Compound	Space group	System	Functional	Remark	Result
ordered ScGa0.5Al0.5O3	P-6m2, no. 187	-	PBEsol	-	bulk modulus 197 GPa
Ti3Sn	Pm-3m	-	PBEsol	without LO-TO splitting	highest-frequency Γ mode without LO–TO splitting 248 1/cm
NaYAsBr	R3m, no. 160	pressurized to 8 GPa	PBEsol0	-	calculated minimum vertical band gap 3.100 eV
ordered Si0.5Ge0.5	R-3m, no. 166	-	LAK	-	volume per atom 22.1 Å³/atom
ordered AlP0.75As0.25	I-42m, no. 121	-	PBEsol	-	calculated minimum vertical band gap 1.398 eV
GeGa2Te4	R-3m, no. 166	cell parameters taken from GeSb2Te4	rVV10	-	lowest q = 0 optical phonon frequency ν_opt (minus sign if imaginary) -77.34 1/cm
Si8C5Ge3	Pm, no. 6	pressurized to 20 GPa	r2SCAN	-	volume per atom 12.0 Å³/atom
ordered Mg0.5Cd0.5Se0.25Te0.75	Fmm2, no. 42	ε_biax = +0.8% in the (001) plane	PBEsol	-	ε_s 9.5